crystal	symmetry	system	method	remark	result
HfO2	Pca2_1	B atom occupying a Hf lattice site	DFT (r2SCAN)	-	closest boron–oxygen distance, charge state +3 1.41 Å; off-center displacement of B (charge state +3) 1.12 Å; closest boron–oxygen distance, charge state +2 1.45 Å; off-center displacement of B (charge state +2) 1.06 Å; closest boron–oxygen distance, charge state 0 1.37 Å; off-center displacement of B (charge state 0) 1.25 Å
MgAl2O4 spinel	Fd-3m	B on Al's site	hybrid DFT (HSE06)	this charge state isn't settled	closest boron–oxygen distance, charge state +3 1.47 Å; off-center displacement of B (charge state +3) 0.64 Å; closest boron–oxygen distance, charge state +2 1.46 Å; off-center displacement of B (charge state +2) 0.61 Å; closest boron–oxygen distance, charge state +1 1.40 Å; off-center displacement of B (charge state +1) 0.92 Å
alpha-quartz GeO2	P3121	interstitial B	DFT (r2SCAN)	the guest may have taken a host atom's site	closest boron–oxygen distance, charge state +1 1.35 Å
HfZrO4	P-1	B on Zr's site, an ordered alloy	DFT (r2SCAN)	-	closest boron–oxygen distance, charge state +3 1.40 Å; off-center displacement of B (charge state +3) 1.29 Å; closest boron–oxygen distance, charge state 0 1.37 Å; off-center displacement of B (charge state 0) 1.29 Å; closest boron–oxygen distance, charge state -1 1.37 Å; off-center displacement of B (charge state -1) 1.27 Å
rhombohedral BaTiO3	R3m	B atom occupying a Ba lattice site	DD-RSH-CAM	-	closest boron–oxygen distance, charge state +1 1.37 Å; off-center displacement of B (charge state +1) 1.78 Å; closest boron–oxygen distance, charge state 0 1.37 Å; off-center displacement of B (charge state 0) 1.77 Å
monoclinic ZrO2	P2_1/c	B at an interstitial site	DFT (r2SCAN)	-	closest boron–oxygen distance, charge state -1 1.48 Å
rutile TiO2	P4_2/mnm	B atom occupying a Ti lattice site	DD-RSH-CAM	-	closest boron–oxygen distance, charge state +3 1.41 Å; off-center displacement of B (charge state +3) 0.96 Å; closest boron–oxygen distance, charge state +2 1.45 Å; off-center displacement of B (charge state +2) 0.86 Å; closest boron–oxygen distance, charge state -1 1.38 Å; off-center displacement of B (charge state -1) 1.15 Å